With mBEEF, we obtain for the Pd2AuBi4(10-11) surface [#166] (7.8 Å thin film) an electron work function of 4.3 eV.
Calculations on the HfTaNb(11-20) surface [#156] (7.0 Å thin film) with r²SCAN yield an electron work function of 4.7 eV.